DFT results

## ZrSn3O8 [Immm]
r2SCAN results
volume: 12.4 Å³ per atom

## K₂Sb₂SeTe₃ [P1], neutral antisite selenium on the antimony sublattice (SeSb) (site 1 of 2), 32-atom cell, chemical potentials of the pure elements
PBEsol results
formation energy: 1.05 eV

## Sc₂CS(112̄0) surface [P6₃/mmc], 8.5 Å thick film
rev-vdW-DF2 results
ionization energy: 4.37 eV

## ZnMnAsO [P4/nmm], neutral antisite arsenic on the manganese sublattice (AsMn), 32 atoms per supercell
r2SCAN+rVV10 results
density of states within about 0.4 eV of the Fermi level: 0.278 states/eV per atom
spin polarisation near the Fermi level: 16.51 %
net spin moment of the cell: 5.398 μB
largest spin moment on one atom: 4.134 μB

## NbPtSi [Pnma], cobalt replacing platinum (CoPt), 12.5% Co substitution
r2SCAN-L results
density of states within about 0.4 eV of the Fermi level: 0.563 states/eV per atom

## L12 TiRh₃, zinc replacing rhodium (ZnRh), 1-in-24 replacement
HSE06 results
density of states within about 0.4 eV of the Fermi level: 0.547 states/eV per atom

## GaAlNP [Pmc2₁]
WC results
computed gap between filled and empty levels: 0.164 eV

## V₄Ru₄Ir₅(100) surface [I4/m], 4.8 Å thick film
PBEsol results
surface energy: 3.47 J/m²